Simulation summary

| formula | symmetry | system | theory | remark | result |
|---|---|---|---|---|---|
| α-Ga2O3 | R-3c | N on O's site, charge +5, N relaxed off the site, like an interstitial beside a vacancy, no free-carrier scattering, 1e20 defects/cm³ | HSE06 (partly with r2SCAN force constants) + T-matrix and Boltzmann transport | the same calculation in r2SCAN missed its lab check on dopants that give free carriers; the defect's scattering is probably a little low | κ_L (⊥ c, 300 K) 9.03 W/(m·K); lattice thermal conductivity along the c axis at 300 K 10.3 W/(m·K) |
| α-cristobalite SiO₂(101) at a surface fluorine density of 4.9 nm⁻² | - | ligand transfer F* + CF3COOH → CF3COO* + HF, which hands CF3COO to a top Si atom (originally bonded to 3 O and 1 F), surface area of 1.63 nm² per cell | transition-state theory on ωB97M-V//r2SCAN+rVV10 | r2SCAN+rVV10 missed its lab check on barriers | log10 of the rate of passing over the activation barrier in s⁻¹ per available site, gas reactant at 1 Torr, 150 °C -9.2; log10 of the rate of passing over the activation barrier in s⁻¹ per available site, gas reactant at 1 Torr, 250 °C -7.4; log10 of the rate of passing over the activation barrier in s⁻¹ per available site, gas reactant at 1 Torr, 350 °C -6.2; log10 k_ads→TS (s⁻¹) at 150 °C, adsorbed state as reactant -2.7; log10 k_ads→TS (s⁻¹) at 250 °C, adsorbed state as reactant 0.0; log10 k_ads→TS (s⁻¹) at 350 °C, adsorbed state as reactant 1.9 |